Computed values

Calculations on Sc5SeS5(010) surface (P-1) (10.9 Å film) with OFR2 yield an electron work function of 3.38 eV.

With DFT-PBEsol, we obtain for L12 Pt3Sn(311) surface (7.2 Å film) an electron work function of 5.03 eV.

With DFT (LDA), we obtain for MnAlSi(010) surface (Pnma) (7.6 Å film) an electron work function of 4.23 eV.

With DFT (r2SCAN), we obtain for the (100) surface of V2Co2Zn (P4/mbm) (10.1 Å film) (remark: doubtful) an electron work function of 4.03 eV.

With DFT (r2SCAN), we obtain for MgHf2Ni4Al(11-20) surface (P-3m1) (10.3 Å film) an electron work function of 4.25 eV.

With DFT-PBEsol, we obtain for Ti5MoCu2(100) surface (I4/mmm) (6.7 Å film) an electron work function of 4.29 eV.

With DFT (LDA), we obtain for a (0001) film of V2Ru (about 13 Å thick ({111} on the underlying cubic axes), with Cr for the outermost V) an electron work function of 4.41 eV.

With mBEEF, we obtain for V4Cr5(110) surface (I4/mmm) (12.2 Å film) an electron work function of 4.80 eV.

With DFT (r2SCAN), we obtain for Nb5S4(101) surface (I4/m) (6.2 Å film) an electron work function of 3.70 eV.

Calculations on BaPb3(0001) surface (R-3m) (22.9 Å film) with HSE12s yield an electron work function of 3.11 eV.

With DFT-PBEsol, we obtain for TiNbNi2Zn2(11-20) surface (P-3m1) (8.5 Å film) an electron work function of 4.82 eV.

With hybrid DFT (HSE06), we obtain for Sc2TiZn3(110) surface (P4/mmm) (9.1 Å film) an electron work function of 3.95 eV.

With DFT-PBEsol, we obtain for ζ-Fe2N-type CV2(110) surface (3.5 Å film) an electron work function of 3.66 eV.

Calculations on MgTaPt2(110) surface (P4/mmm) (6.1 Å film) with hybrid DFT (HSE06) yield an electron work function of 4.35 eV.

Calculations on the (100) surface of Ir3Pt (I4/mmm) (7.7 Å film) with DFT (r2SCAN) yield an electron work function of 5.69 eV.

With rev-vdW-DF2, we obtain for CaNi2In2(010) surface (C2/m) (8.0 Å film) an electron work function of 3.98 eV.

Calculations on Mg2IrSi2(100) surface (P4/mbm) (12.4 Å film) with hybrid DFT (HSE06) yield an electron work function of 4.14 eV.

Calculations on the (110) surface of MgTaNi2 (P4/mmm) (4.3 Å film) with hybrid DFT (HSE06) yield an electron work function of 4.13 eV.

Calculations on the (110) surface of Hf4MnFe3 (P4/mmm) (11.0 Å film) with DFT-PBEsol yield an electron work function of 4.39 eV.

With DFT (LDA), we obtain for the (001) surface of TiTa (P4/nmm) (12.9 Å film) an electron work function of 3.54 eV.

With hybrid DFT (HSE06), we obtain for the (10-10) surface of MgSc3In2 (P-3m1) (8.6 Å film) an electron work function of 3.65 eV.

Calculations on PdNi2Al3(101) surface (P4/mmm) (8.3 Å film) with HISS yield an electron work function of 4.47 eV.

With DFT (LDA), we obtain for C54-titanium disilicide(110) surface (8.2 Å film) an electron work function of 4.24 eV. As measured, TiSi2 (Fddd) has a work function of 3.95 eV.

With DFT (r2SCAN), we obtain for a (001) film of Ta2Pt4Ni3 (about 8 Å thick (on the ordered crystal's own axes), with Cu for the outermost Ni) an electron work function of 4.94 eV.